Computed values

| formula | case | theory | remark | result |
|---|---|---|---|---|
| TiN (100), bare | reaction Mo(CO)6 → Mo(CO)5* + CO* at a full inhibitor layer of ethanol (bound by EtOH → C2H5O* + ½ H2; 6.7 per nm²), less one molecule per cell,, surface cell area 1.78 nm² | rev-vdW-DF2//r2SCAN+rVV10 | not checked against measurements | transition-state energy relative to the separated reactants 1.22 eV; transition-state energy relative to the adsorbed state 1.66 eV; increase in TS energy caused by the inhibitor, relative to the uninhibited surface, each at its best site 1.79 eV |
| amorphous HfO2 with 6.7 OH per nm² | tetrakis(dimethylamido)hafnium adsorbed on a full inhibitor layer of p-toluidine (bound by toluidine + OH* → C7H8N* + H2O; 4.2 per nm²), 1.19 nm² cell | ωB97M-V//r2SCAN+rVV10 | not checked against measurements; one patch of a glass that a learned potential made | energy of molecular adsorption, with negative values meaning bound -0.77 eV |
| amorphous Si3N4 with 4.3 F and 4.3 NH per nm² | reaction RuCp2 → Ru(C5H5)* + C5H5* (opening one of the surface's Si-N bonds; RuCp2 = bis(cyclopentadienyl)ruthenium), 1.16 nm² cell, gas at 10 Pa | transition-state theory on rev-vdW-DF2//r2SCAN+rVV10 | this method missed its lab check on sticking probabilities; a higher saddle may lie on the way; crowded by its periodic images; its edge-sharing tetrahedra may be unusually reactive; one patch of a glass that a learned potential made; the saddle covers only part of the step; the slab has a lower form; with estimated vibrations | log10 of the first-order rate constant for reaction of the adsorbed species, in s⁻¹, at 250 °C -13.8 |
| clean ruthenium (0001) surface | reaction RuO4 → RuO3* + O* at a full inhibitor layer of 1-octanethiol (bound by OctSH → C8H17S* + ½ H2; 5.7 per nm²), cell footprint 1.57 nm², gas pressure set to 10 Pa | transition-state theory on optB88-vdW//r2SCAN+rVV10 | not checked against measurements; from a constrained structure, not a true saddle; other bonds change too; the inhibitors move aside, over an unknown barrier; the rate leaves out the wait in a deeper state, so may be far too fast; the top may be a constrained point on the way into the layer; with estimated vibrations | log10 k_r (reverse reaction, k_r in s⁻¹) at 250 °C -16.0 |
| clean tungsten (110) surface | reaction MoCp2H2 → C10H11Mo* + H* (by C-H scission; MoCp2H2 = bis(cyclopentadienyl)dihydridomolybdenum) at a full inhibitor layer of aniline (bound by aniline → C6H6N* + ½ H2; 2.7 per nm²), surface cell area 1.48 nm² | optB88-vdW//r2SCAN+rVV10 | not checked against measurements; an unconfirmed saddle; the inhibitors move aside, over an unknown barrier | transition-state energy relative to the separated reactants 0.58 eV; transition-state energy relative to the adsorbed state 1.59 eV |
| methylated a-SiO2 slab modeling SiOCH, bearing 2.8 Si-CH3 groups and 1.4 OH groups per nm² | reaction Ru(tmm)(CO)3 → Ru(tmm)(CO)2* + CO (Ru(tmm)(CO)3 = tricarbonyl(trimethylenemethane)ruthenium) at a full inhibitor layer of bis(dimethylamino)dimethylsilane (bound by SiMe2(NMe2)2 + H* → SiC4H12N* + C2H7N; 0.7 per nm²), surface cell area 1.45 nm² | r2SCAN+rVV10 | not checked against measurements; a spectator ligand has slipped on or left its metal; from a constrained structure, not a true saddle; one patch of a glass that a learned potential made; the constraint may raise the top; the slab may have a lower form; the true top may be higher | transition-state energy relative to the separated reactants 1.87 eV; transition-state energy relative to the adsorbed state 2.46 eV; increase in TS energy caused by the inhibitor, relative to the uninhibited surface, each at its best site 0.67 eV |
| amorphous Al2O3 with 7.2×10¹⁴ OH/cm² | reaction O-H* + MoO2(acac)2 → O-MoO2(acac)* + Hacac (MoO2(acac)2 = bis(acetylacetonato)dioxomolybdenum) at a full inhibitor layer of acetylacetone (enol) (bound by Hacac + OH* → C5H7O2* + H2O; 3.6 per nm²), cell footprint 1.11 nm², gas pressure set to 10 Pa | transition-state theory on rev-vdW-DF2//r2SCAN+rVV10 | not checked against measurements; one patch of a glass that a learned potential made; the slab has a lower form; with estimated vibrations | log10 k_r (reverse reaction, k_r in s⁻¹) at 250 °C -6.5; log10 of the reactive sticking probability at 250 °C -27.2 |
| bare Cu(111) | reaction [C3H2N2]H* + HfCl4 → [C3H2N2]HfCl3* + HCl at a full inhibitor layer of imidazole (bound by imidazole → C3H3N2* + ½ H2; 6.1 per nm²), less one molecule per cell,, 1.48 nm² cell, gas at 10 Pa | transition-state theory on rev-vdW-DF2//r2SCAN+rVV10 | not checked against measurements; with estimated vibrations | Arrhenius activation energy of the reaction from the adsorbed state at 250 °C 1.76 eV; log10 of the first-order rate constant for reaction of the adsorbed species, in s⁻¹, at 250 °C -3.9; log10 of the reactive sticking probability at 250 °C -14.5 |
| clean rhodium (111) surface | HfCl4 adsorbed on a full inhibitor layer of (dimethylamino)trimethylsilane (bound by SiMe3(NMe2) → SiC5H14N* + ½ H2; 2.0 per nm²), surface cell area 0.99 nm² | rev-vdW-DF2//r2SCAN+rVV10 | not checked against measurements; it binds more strongly between the inhibitors; its electronic state is in doubt; r2SCAN+rVV10's magnetism here may be an artefact | energy of molecular adsorption, with negative values meaning bound -0.62 eV |
| amorphous MoO3 with 4.1 OH per nm² (a model of molybdenum's native oxide) | H2O adsorbed on a full inhibitor layer of pyridine (bound by pyridine → C5H4N* + H*; 2.0 per nm²), 1.46 nm² cell | transition-state theory on rev-vdW-DF2//r2SCAN+rVV10 | r2SCAN+rVV10 missed its lab check on layers' densities and losses; a structure isn't fully relaxed; its electronic state is in doubt; one patch of a glass that a learned potential made | molecular desorption activation energy from the local Arrhenius slope at 250 °C 0.37 eV; log10[k_des,mol (s⁻¹)] at 150 °C 11.3; log10[k_des,mol (s⁻¹)] at 250 °C 12.2; log10[k_des,mol (s⁻¹)] at 350 °C 12.8; log10[k_des,mol (s⁻¹)] at 450 °C 13.1 |
| Cu2O(100) with 5.6 bridging OH per nm² (a model of copper's native oxide), carrying the product of O-H* + MoOF4 → O-MoOF3* + HF | reaction MoOF3* + H2 → MoHF3(OH)*, cell footprint 1.43 nm², gas pressure set to 10 Pa | transition-state theory on rev-vdW-DF2//r2SCAN+rVV10 | not checked against measurements; the precursor's own reaction is doubtful; the product can fall back, so it assumes a further step that takes 1 s; with estimated vibrations | log10 of the net turnover frequency in s⁻¹ at 150 °C, neglecting competing reactions -25.8; log10 of the net turnover frequency in s⁻¹ at 250 °C, neglecting competing reactions -23.1; log10 of the net turnover frequency in s⁻¹ at 350 °C, neglecting competing reactions -21.3; log10 of the net turnover frequency in s⁻¹ at 450 °C, neglecting competing reactions -20.0 |